Computed values

compound & space group & system & method & remark & highest Γ-point phonon frequency [cm⁻¹] \\
\hline
GaAl5P6 & P-4m2 & under 2 GPa & r²SCAN & without LO-TO splitting & 502 \\
TaNb2W2Mo & Amm2 & - & PET-OMAD-S (machine-learned potential) & without LO-TO splitting & 253 \\
full-Heusler MnPd2Ge & - & - & r²SCAN & without LO-TO splitting & 202 \\
Ca2AuO2Br & R-3m & biaxially strained by -4.5% in the (0001) plane & GGA-PBEsol & without LO-TO splitting & 610 \\
LaBN2 & R-3m & biaxially strained by -0.75% in the (10-10) plane & r²SCAN & without LO-TO splitting & 1714 \\
Sc4P3Se & Pm-3m & - & SevenNet-l3i5 (machine-learned potential) & without LO-TO splitting & 263 \\
L12 Ni3Pd & - & - & LDA & without LO-TO splitting & 288 \\
Ca4AsSbO & I4mm & biaxially strained by +1.6% in the (100) plane & GGA-PBEsol & without LO-TO splitting & 392 \\